Calculated properties

compound & symmetry & system & theory & strain normal to the (001) plane [%] \\
\hline
Ti$_2$FeIr$_2$PdAl$_2$ & P$\bar{4}$m2 & biaxially strained by -2% in the (001) plane & r²SCAN & 3.010 \\
AgCuTl$_2$S$_4$ & I$\bar{4}$2m & biaxially strained by +3.6% in the (001) plane & r²SCAN & -5.652 \\
La$_2$O$_2$Se & I4/mmm & biaxially strained by +1% in the (001) plane & r²SCAN & -0.640 \\
NiPt5Fe2 & I4/mmm & -3.6% biaxial strain in the (001) plane & r²SCAN & 4.177 \\
Pb$_2$Sn$_2$Se$_2$STe & Cm & biaxially strained by +1% in the (001) plane & HSE06 & -1.701 \\
Ca$_3$W$_2$N$_6$ & I4/mmm & biaxially strained by -3.6% in the (001) plane & r²SCAN & 3.230 \\
MgZnO$_2$ & P$\bar{4}$m2 & biaxially strained by -4.5% in the (001) plane & r²SCAN & 6.151 \\
TiGeO4 & I-4m2 & -2% biaxial strain in the (001) plane & r²SCAN & 2.395 \\
ZnSiN$_2$ & I$\bar{4}$2d & biaxially strained by +1.2% in the (001) plane & r²SCAN & -1.336 \\
Cu$_2$AlBS$_4$ & I$\bar{4}$ & biaxially strained by +0.8% in the (001) plane & HSE06 & -0.880 \\
Cu$_2$MnSiSe$_4$ & I$\bar{4}$2m & biaxially strained by -0.8% in the (001) plane & HSE06 & 1.004 \\
AgAlSnS$_4$ & I$\bar{4}$ & biaxially strained by -0.8% in the (001) plane & r²SCAN & 1.030 \\
CaRuO$_4$ & I4$_1$/a & biaxially strained by +1% in the (001) plane & HSE06 & -0.815 \\
Sn2GeSi & P-4m2 & -0.5% biaxial strain in the (001) plane & r²SCAN & 0.409 \\
T′-La2CuO4 & I4/mmm & -1% biaxial strain in the (001) plane & r²SCAN & 0.669 \\
Zn$_2$GaPN$_4$ & I$\bar{4}$ & biaxially strained by +1% in the (001) plane & HSE06 & -1.132 \\